DFT results

Q: What does DFT-r2SCAN give for Zr5NiZn4 [P4/mmm]?
A: The ΔEf is -0.31 eV atom⁻¹.

Task: estimate the r2SCAN+rVV10 result for Ba4WN4I2 [P21].
Answer: ΔEf -1.46 eV atom⁻¹

Q: What does r2SCAN+rVV10 give for La4Bi2TeSe [P2/m]?
A: The ΔEf is -1.67 eV atom⁻¹.

Q: What does r2SCAN+rVV10 give for HgHfSe2 [R3m]?
A: The ΔEf is -1.11 eV atom⁻¹.

Task: estimate the r2SCAN+rVV10 result for Y6WBi2 [P-62m].
Answer: ΔEf -0.45 eV atom⁻¹

Q: What does r2SCAN+U+rVV10 give for TiRuCl6 [P31m]?
A: The ΔEf is -1.33 eV atom⁻¹.

Q: What does DFT-r2SCAN give for Y3RuRh2 [P4/mmm]?
A: The ΔEf is -0.70 eV atom⁻¹.

Task: estimate the DFT-r2SCAN result for Ca6Ag5Al [Immm].
Answer: ΔEf -0.26 eV atom⁻¹

Task: estimate the DFT-r2SCAN result for SrLaMgTaO6 [F-43m].
Answer: ΔEf -3.35 eV atom⁻¹

Q: What does r2SCAN+rVV10 give for Cs2Ge3Br8 [C2/m]?
A: The ΔEf is -1.00 eV atom⁻¹.

Task: estimate the r2SCAN+U result for CuMgMn3O8 [Cm].
Answer: ΔEf -1.83 eV atom⁻¹

Task: estimate the r2SCAN+rVV10 result for C23H15NO [P-1].
Answer: ΔEf 0.03 eV atom⁻¹